{"formula": "tetragonal Ti5ZnSb2(101) surface", "sg": "I4/mcm", "case": "9.2 Å slab", "xc": "HSE06", "workfunction [eV]": 3.76}
{"formula": "Ni2GeO4", "sg": "Fd-3m", "case": "Pd substituting for Ni, 1 in 8", "xc": "r2SCAN+rVV10", "maximum spin magnetic moment on a single atom [Bohr magnetons]": 1.681}
{"formula": "orthorhombic Ta2NbW3Mo6", "sg": "Immm", "xc": "HSE06", "calculated bandgap energy [eV]": 0.00}
{"formula": "trigonal BaIrSbO6(11-20) surface", "sg": "P312", "case": "5.3 Å slab", "xc": "GAM", "remark": "doubtful: it includes the strain energy of another functional's geometry", "surface formation energy [J/m^2]": 0.68}
{"formula": "Mo2MnV2Co", "sg": "C2/m", "xc": "PET-OMat-S (machine-learned potential)", "cell volume per atom [Å3/atom]": 13.2}
{"formula": "cubic dilithium sulfide(110) surface", "case": "10.1 Å slab", "xc": "r2SCAN", "mean distance to the closest neighbouring atom [Å]": 2.410, "film thickness measured between the outermost atomic centers [Å]": 7.941, "shortest interatomic distance d_min [Å]": 2.378}
{"formula": "tetragonal LaPd4P2", "sg": "P4_2/mnm", "case": "neutral P-on-Pd antisite defect, calculated in a cell of 28 atoms", "xc": "r2SCAN", "mean outward displacement of first-shell atoms from the defect site [Å]": 0.002, "largest displacement of a host atom [Å]": 0.539}
{"formula": "tetragonal Ag2CdSiS4(100) surface", "sg": "I-42m", "case": "8.3 Å slab", "xc": "HSE06", "surface formation energy [J/m^2]": 0.72}